DFT results

Formula & Symmetry & Theory & Density [g/cm³] & Energy above competing phases [meV/atom] & Cohesive energy [eV/atom] & States at Fermi level [per eV per atom] \\
\hline
NiCu3Be4 & I4/mmm & r2SCAN & 6.34 & 12 & 4.13 & 0.30 \\